Calculated properties

[r2SCAN-D4//ωB97X-D3(BJ)] the gas-phase dissociation ZnCl2(PMe3) → ZnCl2 + PMe3 (remark: not checked against measurements): bond dissociation energy D_0 = 1.14 eV
[r2SCAN] Ru segregant at the Ti-terminated Ir(111)/TiN(111) coincidence interface, most stable site, solute coverage 1 atom per 1.02 nm², 16:13 coincidence cell, 13.9° rotation, TiN strained 0.8% and 0.8% (remark: an idealized interface, with no sites tried inside the TiN): r_min(Ru–Ir) measured from the solute = 2.67 angstrom, QTAIM charge of the Ru solute = 0.37 e, Hirshfeld magnetic moment of the Ru solute = 0.00 μB, Voronoi volume of the Ru solute = 13.9 Å³